DFT results

Task: estimate the PBE result for AgCu$_3$Ni$_2$Sn$_2$ (space group Amm2) ((010)-plane biaxial strain: +3%).
Answer: lattice parameter a 4.522 Å, unit-cell parameter b 5.524 Å, unit-cell parameter c 9.750 Å, ρ$_{calc}$ 8.908 g/cm^3, mean NN distance 2.669 Å and min. Sn–1NN distance 2.699 Å